DFT results

Calculations on cation-first In₄PAs₃/AlIn₃As₄ at +0.5% strain with Ge–Ge pairs with our DFT code (LDA) (remark: positive if it keeps its carrier in the second material) yield a valence band offset of 0.228 eV and a conduction band offset of -0.519 eV. With VASP (PBE), we obtain for the MgCdSe₂-on-In₂PAs stack (In₂PAs strain −0.5%, cation-first sequence) (remark: positive if it keeps its carrier in the second material) a valence band offset of 1.28 eV and a conduction band offset of 0.0648 eV. With our DFT code (PBE), we obtain for GaInAs₂/Ga₃InAs₄ (anion first, ε = +0% in Ga₃InAs₄) (remark: positive if it keeps its carrier in the second material) a valence band offset of -0.0994 eV and a conduction band offset of -0.0719 eV. Calculations on Si on SiGe at −1% strain with HSE06 with PBE spin-orbit shift and PBE potential alignment (remark: positive if it keeps its carrier in the second material) yield a valence band offset of 0.304 eV and a conduction band offset of -0.235 eV. Calculations on the Al₃GaAs₄-on-GaAs stack (GaAs strain −1%, cation-first sequence) with VASP (PBE) (remark: positive if it keeps its carrier in the second material) yield a valence band offset of 0.381 eV and a conduction band offset of 0.203 eV. Calculations on Al3InAs4 on Ge7Sn at +1% strain, cation first with VASP (PBE) (remark: positive if it keeps its carrier in the second material) yield a valence band offset of 1.17 eV and a conduction band offset of 0.704 eV. With our DFT code (r2SCAN), we obtain for the AlGaAsSb-on-GaIn₃As₄ stack (GaIn₃As₄ strain −1%, cation-first sequence) (remark: positive if it keeps its carrier in the second material) a valence band offset of -0.171 eV and a conduction band offset of 0.544 eV. Calculations on the In₄PAs₃-on-InAs stack (InAs strain +0.5%, cation-first sequence) with our DFT code (LDA) (remark: positive if it keeps its carrier in the second material) yield a valence band offset of 0.0372 eV and a conduction band offset of 0.132 eV. Calculations on the ZnTe-on-Ga₃InSb₄ stack (Ga₃InSb₄ strain −2.5%, cation-first sequence) with our DFT code (LDA) (remark: positive if it keeps its carrier in the second material) yield a valence band offset of 0.908 eV and a conduction band offset of 0.479 eV. With our DFT code (PBE), we obtain for the AlGaAs₂-on-GaAs stack (GaAs strain −1%, cation-first sequence) (remark: positive if it keeps its carrier in the second material) a valence band offset of 0.272 eV and a conduction band offset of 0.297 eV. Calculations on the GaInP₂-on-Ga₃InAs₄ stack (Ga₃InAs₄ strain +0%, cation-first sequence) with our DFT code (LDA) (remark: positive if it keeps its carrier in the second material) yield a valence band offset of 0.208 eV and a conduction band offset of 0.525 eV. Calculations on the Al₃GaSb₄-on-GaSb stack (GaSb strain +0.9%, cation-first sequence) with our DFT code (r2SCAN) (remark: positive if it keeps its carrier in the second material) yield a valence band offset of 0.302 eV and a conduction band offset of 0.106 eV. With HSE06 with PBE spin-orbit shift and PBE potential alignment, we obtain for Ga2In2AsSb3 on InAs at +0% strain, cation first (remark: positive if it keeps its carrier in the second material) a valence band offset of -0.544 eV and a conduction band offset of 0.398 eV. Calculations on the Al₂AsSb-on-GaIn₃As₄ stack (GaIn₃As₄ strain −1%, cation-first sequence) with HSE06 with PBE spin-orbit shift and PBE potential alignment (remark: positive if it keeps its carrier in the second material) yield a valence band offset of 0.0210 eV and a conduction band offset of 0.661 eV. Calculations on InP on GaInAs2 at +0.5% strain, cation first with our DFT code (PBE) (remark: positive if it keeps its carrier in the second material) yield a valence band offset of 0.404 eV and a conduction band offset of 0.437 eV. With HSE06 with PBE spin-orbit shift and PBE potential alignment, we obtain for GaP/Si₇Ge (anion first, ε = +1% in Si₇Ge) (remark: positive if it keeps its carrier in the second material) a valence band offset of 0.114 eV and a conduction band offset of 1.02 eV.